Calculated properties

| formula | case | theory | remark | result |
|---|---|---|---|---|
| CH$_{3}$CH(CH$_{2}$)CH$_{3}$(a) → CH$_{3}$C(CH$_{2}$)CH$_{3}$(a) + H(a) on RhAl(110)-Al/Rh | - | RPBE//rev-vdW-DF2 | not checked against measurements | ΔE$_{rxn}$ (species adsorbed separately) -0.17 eV |
| isolated Cu(ads) at step B (triangular microfacet) of Au(111) | - | transition-state theory on RPBE with r²SCAN+rVV10's prefactor | the same calculation in r2SCAN+rVV10 missed its lab check on barriers; the prefactor is assumed, and may be tenfold off | step-edge exchange rate per path for adatom descent at 25 °C 1.4e+09 s⁻¹; step-edge exchange rate per path for adatom descent at 100 °C 6.4e+09 s⁻¹; step-edge exchange rate per path for adatom descent at 250 °C 3.6e+10 s⁻¹; step-edge exchange rate per path for adatom descent at 400 °C 9.2e+10 s⁻¹ |
| polar orthorhombic (Pca21) ZrO2 with Sc on 6.25% of the cation sites and compensating vacancies on 1.56% of the O sites | (001) film at -2% biaxial strain, one quasi-random Zr30Sc2O63 cell, single domain, axis 1 the long one and 3 along the polarization as counted from fluorite | LDA | not checked against measurements; functionals disagree widely | e33 -0.95 C/m2 |
| amorphous SiO$_{2}$ surface with an OH density of 4.1 nm⁻² | reaction O-H* + SiH3Cl → O-SiH3* + HCl, in-plane cell area 1.45 nm² | r²SCAN+rVV10 | one patch of a glass that a learned potential made; the reference surface relaxed to a lower form; the slab has a lower form | q$_{Bader}$ of the reacting O atom at the transition state -1.50 e; q$_{Bader}$ of the reacting H atom at the transition state 0.65 e; q$_{Bader}$ of the reacting Si atom at the transition state 2.87 e; q$_{Bader}$ of the reacting Cl atom at the transition state -0.76 e |